We ran PBEsol+DMFT on GaCoGe in P4/nmm (+1.2% biaxial strain in the (001) plane) and found that its theoretical band gap is 0.00 eV.
We ran DFT-HSE06 on Al3CrCd2O8 in R-3m and found that its theoretical band gap is 4.14 eV.
We ran r²SCAN-L on CO2 in P4_2/mnm (at 6 GPa) and found that its theoretical band gap is 6.80 eV.
When Cd4SnSe2Te3 in R3m is calculated with DFT-HSE06, the theoretical band gap is 0.00 eV.
We ran DFT-HSE06 on Au2Nb3 in I4/mmm and found that its theoretical band gap is 0.00 eV.
We ran OFR2 on Y2BiO2 in I4/mmm (+3.6% uniaxial strain along [100], other dimensions held) and found that its theoretical band gap is 0.00 eV. In the lab, unstrained Y2BiO2 (I4/mmm) shows a band gap of 0 eV (a metal, no gap).
We ran DD-r²SCANH on Ba2AlTaO6 in Fm-3m and found that its theoretical band gap is 5.96 eV.
When Ga4Al3NAs6 in R3m is calculated with DFT-r2SCAN (remark: doubtful: the gap is so narrow that the bands may be crossed or inverted), the theoretical band gap is 0.10 eV.
We ran DFT-r2SCAN on Sn2ZnNa6 in C2/m (remark: doubtful: the gap is so narrow that the bands may be crossed or inverted) and found that its theoretical band gap is 0.08 eV.
When VSn2SSe5 in P3m1 is calculated with sX-LDA, the theoretical band gap is 0.00 eV.
When Pb4SbBr5 in C2/m (on the lattice of Ba4SbBr5) is calculated with DFT-PBEsol, the theoretical band gap is 0.38 eV.
When a sheet of Ge2Bi2Se5 is calculated with sX-LDA, the theoretical band gap is 0.92 eV.